First-principles data

Formula & System & Theory & Remark & Result \\
\hline
second intermediate in the aqueous oxidation of the Si-H bond of SiH(SiH3)(OH)-H (a cluster model of silicon) by peracetic acid & 3 further explicit waters, etchant at 1 mol/L, multistep oxidation; at this point: adduct & ωB97M-V/SMD//B3LYP-D4 & - & Si-H Wiberg bond order (bond to the leaving group) 0.92; IAO charge on the central Si atom 0.80 e; IAO charge on the leaving H -0.16 e \\
second transition state in the aqueous oxidation of the Si-H bond of SiH(SiH3)2-H (a cluster model of silicon) by HO2⁻ & 6 further explicit waters, etchant at 1 mol/L, multistep oxidation; at this point: H-O forms, Si-H breaks and O-O breaks & ωB97M-V/SMD//B3LYP-D4 & - & Si-H Wiberg bond order (bond to the leaving group) 0.52; IAO charge on the central Si atom 0.50 e; IAO charge on the leaving H -0.17 e \\
first transition state in the aqueous cleavage of the Si-H bond of Si-H on the dimer of a nine-atom cage cut from Si(100) and capped with H (a cluster model of silicon) by HF2⁻ with NH4⁺ & 3 further explicit waters, etchant at 1 mol/L, its parts already together, associative path; at this point: Si-F forms and 2 H transfers & ωB97M-V/SMD//B3LYP-D4 & the vibrations don't confirm a saddle & Si-H Wiberg bond order (bond to the leaving group) 0.89; IAO charge on the central Si atom 0.47 e; IAO charge on the leaving H -0.16 e; bond order (Wiberg) of the nascent Si–F bond 0.33 \\
transition state in the aqueous oxidation of the Si-H bond of Si(GeH3)(SiH3)2-H (a cluster model of SiGe) by peracetic acid & 3 further explicit waters, etchant at 1 mol/L, one-step oxidation; at this point: Si-O forms, H-O forms, Si-H breaks, O-O breaks and H transfer & ωB97M-V/SMD//B3LYP-D4 & - & Si-H Wiberg bond order (bond to the leaving group) 0.66; IAO charge on the central Si atom 0.38 e; IAO charge on the leaving H -0.10 e; bond order (Wiberg) of the nascent Si–O bond 0.43 \\
first transition state in the aqueous cleavage of the Si-H bond of Si(GeH3)3-H (a cluster model of SiGe) by water (helped by NH3) & 3 further explicit waters, etchant at 1 mol/L, associative path; at this point: Si-O forms and H transfer & ωB97M-V/SMD//B3LYP-D4 & - & Si-H Wiberg bond order (bond to the leaving group) 0.93; IAO charge on the central Si atom 0.29 e; IAO charge on the leaving H -0.12 e; bond order (Wiberg) of the nascent Si–O bond 0.17 \\
intermediate in the aqueous cleavage of the Si-H bond of SiH3-H by F⁻ with NH4⁺ & 3 further explicit waters, etchant at 1 mol/L, its parts already together, associative path; at this point: adduct & ωB97M-V/SMD//B3LYP-D4 & - & Si-H Wiberg bond order (bond to the leaving group) 0.75; IAO charge on the central Si atom 0.72 e; IAO charge on the leaving H -0.30 e; Wiberg bond index (WBI) for the new Si-F bond 0.29 \\
the second transition state in the aqueous oxidation of the Si-H bond of SiH(SiH3)2-H (a cluster model of silicon) by H2O2 & 1 further explicit water, etchant at 1 mol/L, multistep oxidation; at this point: H-O forms, Si-H breaks and O-O breaks & ωB97M-V/SMD//B3LYP-D4 & - & Si-H Wiberg bond order (bond to the leaving group) 0.74; IAO charge on the central Si atom 0.48 e; IAO charge on the leaving H -0.14 e \\
intermediate in the aqueous cleavage of the Si-H bond of Si(SiH3)(OH)2-H (a cluster model of silicon) by OH⁻ with N(CH3)4⁺ & 3 further explicit waters, etchant at 1 mol/L, its parts already together, associative path; at this point: adduct & ωB97M-V/SMD//B3LYP-D4 & - & Si-H Wiberg bond order (bond to the leaving group) 0.73; IAO charge on the central Si atom 1.28 e; IAO charge on the leaving H -0.32 e \\
transition state in the aqueous oxidation of the Si-H bond of Si(SiH3)3-H (a cluster model of silicon) by peracetic acid & 3 further explicit waters, etchant at 1 mol/L, one-step oxidation; at this point: Si-O forms, H-O forms, Si-H breaks, O-O breaks and H transfer & ωB97M-V/SMD//B3LYP-D4 & - & Si-H Wiberg bond order (bond to the leaving group) 0.66; IAO charge on the central Si atom 0.34 e; IAO charge on the leaving H -0.10 e; bond order (Wiberg) of the nascent Si–O bond 0.42 \\
first transition state in the aqueous cleavage of the Si-H bond of SiH(SiH3)(OH)-H (a cluster model of silicon) by HF2⁻ & 3 further explicit waters, etchant at 1 mol/L, associative path; at this point: Si-F forms & ωB97M-V/SMD//B3LYP-D4 & - & Si-H Wiberg bond order (bond to the leaving group) 0.86; IAO charge on the central Si atom 0.88 e; IAO charge on the leaving H -0.23 e; bond order (Wiberg) of the nascent Si–F bond 0.14 \\
second transition state in the aqueous cleavage of the Si-H bond of Si(SiH3)(OH)2-H (a cluster model of silicon) by HF with H3O⁺ & 3 further explicit waters, etchant at 1 mol/L, its parts already together, associative path; at this point: Si-H breaks and 2 H transfers & ωB97M-V/SMD//B3LYP-D4 & - & Si-H Wiberg bond order (bond to the leaving group) 0.36; IAO charge on the central Si atom 1.46 e; IAO charge on the leaving H -0.29 e \\